First-principles data

formula, symmetry, system, method, remark, result
In2MgSeSTe2, P1, -, AM05, -, electron effective mass 0.16 m0
MoVS4, Amm2, on the lattice of WMoS4, r2SCAN+rVV10, -, computed bandgap energy 0.00 eV
In2BaH2, P-3m1, -, r2SCAN, -, V/N 21.4 A^3/atom
FeZr2, Cmcm, -, r2SCAN, doubtful, wavenumber of the lowest-lying optical phonon at the Brillouin zone centre (negative if imaginary) 85.45 cm^-1
NOCl, P21/c, at 6 GPa, rVV10, -, d_max from N to its first coordination shell 1.125 Å; (V − V0)/V0 -22.58 %
InScYN3, I4mm, -, LDA, -, orientationally averaged effective hole mass (harmonic average) 0.376 m0
RuPdP, F-43m, -, SevenNet-l3i5 (machine-learned potential), -, E_form -0.38 eV atom⁻¹
Bi4RuMn, P2/m, -, r2SCAN, not the ground state; doubtful, V/N 25.9 A^3/atom